Task: estimate the rev-vdW-DF2//r²SCAN+rVV10 result for the etch step XeF2(g) → F (on 1 Re) + XeF (on 3 Re) (XeF2 breaking its Xe-F bond) on bare Re(0001) surface (1.05 nm² supercell) (remark: not checked against measurements).
Answer: reaction energy (from the separated reactants to the product) -2.42 eV

Task: estimate the ωB97M-V without VV10//ωB97X-D3(BJ) result for gaseous SiH2(OSiMe3) (name: dihydrido(trimethylsiloxo)silicon) (remark: not checked against measurements).
Answer: mean static electronic polarizability 14.4 Å³

Task: estimate the ωB97M-V//ωB97X-D3(BJ) result for gaseous Mg(NH2)(NEt2) (name: amido(diethylamido)magnesium) (remark: not checked against measurements).
Answer: vertical ionization energy 7.33 eV, adiabatic ionization energy 7.07 eV, adiabatic electron affinity 0.03 eV and anion vertical detachment energy 0.72 eV

Q: What does optB88-vdW//rev-vdW-DF2 give for the surface reaction Ta(NH)Br2(a) → TaNBr2(a) + H(a) on the N termination of ε-TaN(10-11) (remark: this method puts whole depositions too far uphill)?
A: The reaction energy (each species adsorbed separately) is -0.72 eV.

Task: estimate the r2SCAN result for a Zn atom (bonded to 4 O; to 5 O without the defect; 2.20 Å from the defect) at an O vacancy (charge 0; the missing O was bonded to 1 Ga and 2 Zn; nearest metals Ga at 1.5 Å, Zn at 1.5 Å, Zn at 2.2 Å, Ga at 3.2 Å and Ga at 3.6 Å) in a-InGaZnO4 (remark: such values missed their lab check; a learned potential made the glass).
Answer: quadrupole coupling C_Q of ⁶⁷Zn 13.0 MHz and field-gradient asymmetry η 0.52

Task: estimate the RPBE//r²SCAN+rVV10 result for the reaction O-H* + MoO2Cl2 → O-MoO2Cl* + HCl (first ligand exchange) on Si(100)-(2×1):OH,H with one OH and one H per dimer and the OH groups aligned along one side of the row (1.18 nm² supercell) (remark: not checked against measurements).
Answer: adsorption energy before reaction (negative if bound) 0.29 eV, reaction energy (from the separated reactants to the separated products) 0.47 eV, reaction energy (from the separated reactants to the adsorbed products, before desorption) 0.75 eV and desorption energy of the gaseous product -0.28 eV

Task: estimate the ωB97M-V//ωB97X-D3(BJ) result for gaseous Nb(O)Me2 (name: dimethyloxoniobium).
Answer: Nb 4d share of the orbital emptied by vertical ionization 70 %, Nb 5s share of the orbital emptied by vertical ionization 18 %, share of the orbital emptied by vertical ionization that lies outside the free atoms' occupied shells 5 % and root-mean-square radius of the orbital emptied by vertical ionization 1.5 Å

Task: estimate the PBE0-D3(BJ)//ωB97X-D3(BJ) result for the gas-phase dissociative electron attachment e⁻ + WO2(NEtMe)2 → WO(NEtMe)2⁻ + O (remark: not checked against measurements).
Answer: thermochemical threshold energy at 0 K 6.84 eV

Q: What does r²SCAN + a Boltzmann size-effect model give for ScRuSi (Pnma) ((111) top surface, current along [1-10], single crystal with fully diffuse surfaces) (remark: not checked against measurements; its bulk resistivity comes from a calculation that missed its lab check)?
A: The thin-film resistivity at 295 K (5 nm thick) is 132 μΩ cm, the thin-film resistivity at 295 K (10 nm thick) is 119 μΩ cm and the thin-film resistivity at 295 K (20 nm thick) is 113 μΩ cm.

Task: estimate the one-shot HSE06 on r²SCAN+rVV10 orbitals and geometries result for a freestanding (211)-oriented antipolar Pbca HfO2 thin film with a thickness of 2 cation layers (orientation given in the axes of a 10.0 × 5.2 × 5.0 Å cell, both faces clean) (remark: not checked against measurements; the k-mesh can miss a band edge).
Answer: ionisation energy (mean of both faces) 7.67 eV, electron affinity (mean of both faces) 2.15 eV and theoretical band gap (counting any surface states) 5.52 eV

Task: estimate the rev-vdW-DF2 result for the elementary step AlHI* + * → AlH* + I* on Mo(110) (remark: this method missed its lab check; an adsorbate has partly split).
Answer: activation barrier from the adsorbed reactant 0.02 eV

Q: What does ωB97M-V without VV10//ωB97X-D3(BJ) give for gaseous TiCpH2 (name: (cyclopentadienyl)dihydridotitanium)?
A: The dipole moment is 2.03 D.

Task: estimate the rev-vdW-DF2 result for the saddle-point configuration for an inward N hop at the (Ni,Si)-terminated NiSi(111) surface (axes b < a < c, the most weakly bound atom of an adsorbed layer of 5.2 N atoms/nm² (4 per cell), with the others left on the surface, between its most stable site on the surface and that up to 2.15 Å deep) (remark: the layer reconstructs the surface, and other reconstructions may be lower).
Answer: height of N above the clean surface's top atoms -0.70 Å, distance from N to the nearest Si 1.70 Å, distance from N to the nearest Ni 1.91 Å, distance from N to the nearest other N of the layer 2.80 Å and Bader charge of N -1.87 e

Task: estimate the r2SCAN result for an O atom (bonded to 3 Ga and 1 Zn; 2.74 Å from the defect) at interstitial H (charge +1; as a hydroxyl; nearest metals Zn at 2.2 Å, Zn at 2.4 Å, Zn at 2.5 Å, Ga at 2.7 Å and Zn at 2.9 Å) in amorphous Ga-Zn oxide (Ga:Zn = 2:1) (remark: not checked against measurements; a learned potential made the glass; without the cell's charged background, about 0.2 eV higher per unit of positive charge; with the core hole its sign may differ).
Answer: initial-state O 1s binding-energy shift (relative to its element's mean in the defect-free film) -0.38 eV and initial-state O 1s binding-energy shift (relative to the same atom without the defect) 0.11 eV

Q: What does r²SCAN-D4//PBE0-D3(BJ) give for the gas-phase reaction RuCp(allyl)(CO) + NH3 → RuCp(NH2)(CO) + propene (remark: not checked against measurements; the saddle lies below the separated products; the barrier from the reactants' complex may be much higher)?
A: The activation enthalpy at 298 K (one step, from separated reactants) is 76.3 kJ/mol.

Q: What does HSE06 on r²SCAN geometries give for an O atom (bonded to 2 In and 2 Zn; 2.92 Å from the defect) at an O vacancy holding two H (charge +2; as one H on metal and a hydroxyl; the missing O was bonded to 2 In and 2 Zn; nearest metals Zn at 2.0 Å, In at 2.1 Å, In at 2.6 Å, Zn at 3.0 Å and Zn at 3.0 Å) in amorphous In-Zn oxide (In:Zn = 1:2) (remark: such values missed their lab check; a learned potential made the glass)?
A: The quadrupole coupling C_Q of ¹⁷O is 0.97 MHz.

Q: What does HSE06 give for cation-codoped polar orthorhombic Hf0.5Zr0.5O2 containing Al (3.12% of cation sites) and Ta (3.12% of cation sites) (zero external stress, random alloy modelled by one Hf15Zr15AlTaO64 SQS) (remark: not checked against measurements)?
A: The mean optical permittivity is 4.54.

Q: What does r²SCAN + Boltzmann transport with a constant mean free path give for rock-salt yttrium monophosphide (r2SCAN-relaxed structure) (remark: not checked against measurements)?
A: The transverse orbital magnetoresistance Δρ/ρ (averaged over three axes, with field times mean free path at 100 T nm) is 2.7 %, the transverse orbital magnetoresistance Δρ/ρ (averaged over three axes, with field times mean free path at 1000 T nm) is 130 %, the longitudinal orbital magnetoresistance Δρ/ρ (averaged over three axes, with field times mean free path at 100 T nm) is 0.24 % and the longitudinal orbital magnetoresistance Δρ/ρ (averaged over three axes, with field times mean free path at 1000 T nm) is 2.1 %.

Q: What does r2SCAN give for a V_O–NH complex near the a-SiO2/a-InGaZnO4 interface (model 2) (0.4 Å deep in a-SiO2, measured from interface 1) (remark: one site in one model; includes a wider rearrangement of the stack; not checked against measurements)?
A: The passivation reaction energy (negative if exothermic) exchanging atoms with N2 molecules and H2 molecules (Fermi level at mid-gap of amorphous InGaZnO4) is -1.54 eV and the passivation reaction energy (negative if exothermic) from NH3, releasing H2 (Fermi level at mid-gap of amorphous InGaZnO4) is -0.55 eV.

Task: estimate the transition-state theory on r²SCAN+rVV10 (no better than guessing on published processes) result for the initial uptake of tetrakis(dimethylamido)hafnium after the inhibitor acetic acid (100 Pa; a layer with a one-molecule gap in each cell wherever it stays, which leaves SiOCH with none) on bare W(110) against SiOCH (modelled by methylated amorphous SiO2 with 2.8 Si-CH3 and 1.4 OH per nm²) (precursor partial pressure 10 Pa) (remark: this method missed its lab check on sticking probabilities; first steps on ideal surfaces, not a film's selectivity; one patch of a glass that a learned potential made; the slab may have a lower form; this approach missed its lab check on selectivity; uptake on SiOCH may be too high; uptake on W(110) is rough).
Answer: log10 of the uptake rate on W(110) over that on SiOCH (150 °C) -29.3, log10 of the uptake rate on W(110) over that on SiOCH (250 °C) -25.8 and log10 of the uptake rate on W(110) over that on SiOCH (350 °C) -23.3

Q: What does CCSD(T)//ωB97X-D3(BJ) give for gaseous TiCl(OH)2 (name: chlorodihydroxotitanium) (remark: not checked against measurements)?
A: The adiabatic ionization energy is 7.93 eV.

Task: estimate the ωB97M-V//PBE0-D3(BJ) result for gaseous Ir(thd)(cod) (cod: 1,5-cyclooctadiene, thd: 2,2,6,6-tetramethyl-3,5-heptanedionato).
Answer: ground-state spin multiplicity 1

Q: What does scalar-relativistic MP2 give for a neutral B atom interacting with a neutral Bi atom in vacuum (unrestricted formalism, lowest electronic state obtained) (remark: unlike r2SCAN's)?
A: The net number of unpaired spins (1.8 Å apart) is 0.00 and the net number of unpaired spins (2 Å apart) is 0.00.

Task: estimate the RPBE-D3//r²SCAN+rVV10 result for XeF2 adsorbed on Ge(100)-(2×1), with one H on each dimer atom (coverage 0.78 per nm², intact) (remark: not checked against measurements; at best metastable, as a reacted form is lower in r2SCAN+rVV10).
Answer: adsorption energy (negative if bound) -0.14 eV